Computed values

Within a learned potential, which relaxed it where DFT didn't, tetragonal Sr4In4N in P4/mmm is found to have a volume, as a learned potential alone relaxes it of 28.13 Å³ per atom, a formation energy, as a learned potential alone relaxes it of -0.450 eV per atom and an energy above rivals, as a learned potential alone relaxes it of 118 meV per atom.

Within a learned potential, which relaxed it where DFT didn't, tetragonal LuSc4Rh3 in P4/mmm is found to have a volume, as a learned potential alone relaxes it of 18.98 Å³ per atom, a formation energy, as a learned potential alone relaxes it of -0.758 eV per atom and an energy above rivals, as a learned potential alone relaxes it of 50 meV per atom.

cubic NaBaPd in P213 was studied in a learned potential, which relaxed it where DFT didn't, where its volume, as a learned potential alone relaxes it equals 32.59 Å³ per atom, its formation energy, as a learned potential alone relaxes it equals -0.207 eV per atom and its energy above rivals, as a learned potential alone relaxes it equals 178 meV per atom.

NaGaTi2O2 in P-6m2 was studied in a learned potential, which relaxed it where DFT didn't, where its volume, as a learned potential alone relaxes it equals 12.42 Å³ per atom, its formation energy, as a learned potential alone relaxes it equals -1.916 eV per atom and its energy above rivals, as a learned potential alone relaxes it equals 53 meV per atom.

hexagonal Lu4GeC2Sb in P-6m2 was studied in a learned potential, which relaxed it where DFT didn't, where its volume, as a learned potential alone relaxes it equals 19.43 Å³ per atom, its formation energy, as a learned potential alone relaxes it equals -0.786 eV per atom and its energy above rivals, as a learned potential alone relaxes it equals 35 meV per atom.

Within a learned potential, which relaxed it where DFT didn't, tetragonal Hf3Te in P4/mmm is found to have a volume, as a learned potential alone relaxes it of 21.58 Å³ per atom, a formation energy, as a learned potential alone relaxes it of -0.352 eV per atom and an energy above rivals, as a learned potential alone relaxes it of 110 meV per atom.

Within a learned potential, which relaxed it where DFT didn't, tetragonal AgCu2S2 in P-421m is found to have a volume, as a learned potential alone relaxes it of 16.55 Å³ per atom, a formation energy, as a learned potential alone relaxes it of -0.152 eV per atom and an energy above rivals, as a learned potential alone relaxes it of 51 meV per atom.

Within a learned potential, which relaxed it where DFT didn't, orthorhombic CuNbS2 in Pnma is found to have a volume, as a learned potential alone relaxes it of 16.28 Å³ per atom, a formation energy, as a learned potential alone relaxes it of -0.949 eV per atom and an energy above rivals, as a learned potential alone relaxes it of 42 meV per atom.

trigonal La2HgO2Se2 in P-3m1 was studied in a learned potential, which relaxed it where DFT didn't, where its volume, as a learned potential alone relaxes it equals 24.50 Å³ per atom, its formation energy, as a learned potential alone relaxes it equals -2.388 eV per atom and its energy above rivals, as a learned potential alone relaxes it equals 161 meV per atom.

YSc2Be2P2 in R-3m was studied in a learned potential, which relaxed it where DFT didn't, where its volume, as a learned potential alone relaxes it equals 17.03 Å³ per atom, its formation energy, as a learned potential alone relaxes it equals -1.040 eV per atom and its energy above rivals, as a learned potential alone relaxes it equals 43 meV per atom.

Within the learned potential PET-MAD, at its own relaxed structure and not DFT's, orthorhombic K2ZrTe3 in Cmc21 is found to have a volume, as a learned potential alone relaxes it of 40.41 Å³ per atom, a formation energy, as a learned potential alone relaxes it of -1.235 eV per atom and an energy above rivals, as a learned potential alone relaxes it of 7 meV per atom.

Within a learned potential, which relaxed it where DFT didn't, orthorhombic NaAg4GaO4 in I222 is found to have a volume, as a learned potential alone relaxes it of 17.43 Å³ per atom, a formation energy, as a learned potential alone relaxes it of -0.716 eV per atom and an energy above rivals, as a learned potential alone relaxes it of 209 meV per atom.